With DFT (PBEsol), we obtain for tetragonal Zn<sub>4</sub>ZrSb<sub>2</sub>As<sub>2</sub> (P4/mmm) (+1.5% biaxial strain in the (001) plane) (remark: doubtful) an E<sub>strain</sub> of 3.676 meV atom⁻¹.
Calculations on Sc5Al3N8 (R-3m) (-1.5% uniaxial strain along [1-100]) with DFT (PBEsol) yield an E<sub>strain</sub> of 2.994 meV atom⁻¹ and a longitudinal stress in uniaxial tension (+) or compression (−) of -6.218 GPa.
Calculations on a freestanding sheet of tin selenide (+2% biaxial strain in its plane) with PET-OMat-S (machine-learned potential) yield an E<sub>strain</sub> of 5.270 meV atom⁻¹ and a mean normal membrane stress (tension positive) of 0.827 N/m.
With PET-MAD-S 1.6 (machine-learned potential), we obtain for Ti2NbVSi8 (C222) (+6.75% shear strain between [010] and [100]) an E<sub>strain</sub> of 21.46 meV atom⁻¹ and a shear stress component of 7.580 GPa.
With DFT (PBEsol), we obtain for trigonal GeSi<sub>3</sub>C<sub>3</sub>Sn (P3m1) (+3% biaxial strain in the (0001) plane, other dimensions held) (remark: doubtful) an E<sub>strain</sub> of 22.05 meV atom⁻¹.
With DFT (PBEsol), we obtain for orthorhombic Ga<sub>3</sub>As<sub>2</sub>Sb (Imm2) (-3% biaxial strain in the (100) plane, other dimensions held) an E<sub>strain</sub> of 23.75 meV atom⁻¹ and an avg. in-plane stress (+ = tension) of -5.377 GPa.
With EAM (force field), we obtain for trigonal Fe<sub>2</sub>Ni (P-3m1) (-2.4% biaxial strain in the (0001) plane) an E<sub>strain</sub> of 18.91 meV atom⁻¹ and an avg. in-plane stress (+ = tension) of -12.04 GPa.
With r2SCAN+D3(BJ), we obtain for rhombohedral Al<sub>2</sub>PAs (R3m) (+2% biaxial strain in the (0001) plane, other dimensions held) an E<sub>strain</sub> of 10.74 meV atom⁻¹ and an avg. in-plane stress (+ = tension) of 3.909 GPa.